With PBEsol, we obtain for a (100) slab of Cs2SrSn2S4 (space group C2/m) (7.9 Å thick) an E_vac − E_CBM of 3.04 eV. Calculations on a sheet of platinum disulfide (PtS2) (space group P6_3mc) (2-layer stack) with sX-LDA yield a theoretical Eg^dir of 1.807 eV. Calculations on La4YGa5 (space group P4/mmm) with HSE12s yield a theoretical energy band gap of 0.00 eV. With r²SCAN, we obtain for Tl3AsSe2S (space group Cm) a nearest-neighbor distance averaged over Se atoms of 2.412 angstrom and a nearest-neighbor distance averaged over S atoms of 2.241 angstrom.